Simulation summary

[BEEF-vdW] ScAgTe2 in R3m: ΔE relative to P-3m1 = -6.51 meV atom⁻¹